the gas-phase reaction GaH2 → GaH + H was studied in r2SCAN-D4//PBE0-D3(BJ) (remark: not checked against measurements), where its bond dissociation enthalpy at 298 K equals 185.1 kJ mol⁻¹.

polar orthorhombic (Pca21) HfO2 with Mg on 3.12% of the cation sites and compensating vacancies on 1.56% of the O sites ((111) film at -2% biaxial strain, one quasi-random Hf31MgO63 cell, uniform polarization reversal with the polar and spacer layers swapping roles) was studied in DFT-PBEsol (remark: not checked against measurements), where its barrier height for polarization switching equals 60.1 meV per formula unit, its energy difference between the reversed and initial states at fixed dopant positions equals 26.8 meV per formula unit and its spontaneous polarisation along c, taken as half the switched charge equals 54.6 μC/cm2.

Within harmonic transition-state theory on optB88-vdW//rev-vdW-DF2, scission of surface-bound CoH(PF₃)₂ into surface-bound CoH(PF₃) and PF₃ on Co(0001) (remark: the same calculation in rev-vdW-DF2 missed its lab check on barriers; an earlier saddle may be higher; the saddle is mainly another motion than the bond's breaking) is found to have a base-10 logarithm of the forward reaction rate constant in s⁻¹ at 200 °C of 8.9, a base-10 logarithm of the forward reaction rate constant in s⁻¹ at 300 °C of 9.6 and a base-10 logarithm of the forward reaction rate constant in s⁻¹ at 400 °C of 10.2.

the gas-phase silylation Co(CH2CHCH2)(CO)3 + SiH2Cl2 → Co(SiHCl2)(CO)3 + CH3CHCH2 was studied in CCSD(T)//ωB97X-D3(BJ) (remark: not checked against measurements; a large T1 diagnostic), where its Δ_rH(298 K) equals 34.8 kJ mol⁻¹.